First-principles data

Formula, Case, Functional, Remark, Stable charge from the valence band maximum to the conduction band minimum of Si₀.₇₅Ge₀.₂₅ [e]
Si dangling bond (backed by two Si and one Ge) with P in place of the Si near the interface of HfO2/SiO2 on Si0.75Ge0.25(001) strained to Si, "0.5 Å deep in Si₀.₇₅Ge₀.₂₅, from interface 1 at its top (001) face bordering SiO₂", r²SCAN, one site in one model; shallow levels aren't counted, 0.00